| Compound | Space group | Method | Average interband ε₂ between 800 and 2500 nm |
|---|---|---|---|
| tetragonal Bi2Ga2Zn | P4/mbm | DFT-r2SCAN | 69 |
| tetragonal BiGaPd5 | P4/mmm | DFT-r2SCAN | 52 |
| orthorhombic IrPtBa2N2 | Pmmm | DFT-r2SCAN | 10 |
| orthorhombic CuLa2N | Cmcm | DFT-r2SCAN | 16 |
| ZrCuGa | Imm2 | DFT-r2SCAN | 28 |
| monoclinic Zn2Ru2La2C | C2/m | DFT-r2SCAN | 37 |
| tetragonal OsSmSi3 | I4mm | DFT-r2SCAN | 23 |
| tetragonal Bi2Y2Ba2S | I4/mmm | r2SCAN+rVV10 | 11 |
| La2IrSn2 | C2/m | DFT-r2SCAN | 23 |
| monoclinic GaZn2Au6 | C2/m | DFT-r2SCAN | 47 |
| orthorhombic Pd8Mg2Sb | Immm | DFT-r2SCAN | 40 |
| hexagonal Ru3W | P63/mmc | DFT-r2SCAN | 54 |